Computed values

1. hexagonal Cu15Ni [P-6m2], neutral interstitial O atom, 48-atom cell, Cu-rich: DFT-HSE06 (remark: doubtful: it includes the strain energy of another functional's geometry) formation energy E_f 0.38 eV
2. Fe6Ga2Al [C2/m], neutral Al-on-Fe antisite (next to 1 Al, 9 Fe and 4 Ga), 27-atom cell, from the pure elements: DFT-r2SCAN formation energy E_f 0.22 eV
3. trigonal As (arsenic) [P-3m1], neutral interstitial N atom, 36-atom cell, from the pure elements: PET-OMat-S+D3(BJ) (machine-learned potential) (remark: doubtful: it relaxed to a cell whose proportions differ from the given one's by over 8%) formation energy E_f 1.95 eV
4. hexagonal SnInTi4C2 [P-6m2], neutral Ti-site vacancy (site 1 of 2), 32-atom cell, from the pure elements: DFT-HSE06 (remark: doubtful: it includes the strain energy of another functional's geometry) formation energy E_f 4.15 eV
5. Ca3Pd2Ag [P4/mmm], neutral Pd vacancy, 24-atom cell, from the pure elements: r²SCAN+SOC (remark: doubtful: it includes the strain energy of another functional's geometry) formation energy E_f 1.31 eV
6. monoclinic Ta4Zr2C5Si [Pm], neutral Ta-site vacancy (6-fold site), 24-atom cell, from the pure elements: r²SCAN+SOC (remark: doubtful: it includes the strain energy of another functional's geometry) formation energy E_f 4.81 eV
7. trigonal Mo2Ta2Se5Te3 [P3m1], neutral Ta-on-Mo antisite (next to 6 Se), 36-atom cell, from the pure elements: DFT-r2SCAN (remark: doubtful: it includes the strain energy of another functional's geometry) formation energy E_f -0.74 eV
8. monoclinic GaAgSe2O8 [C2/m], neutral Ga-site vacancy, 48-atom cell, from the pure elements: DFT-PBEsol formation energy E_f 6.76 eV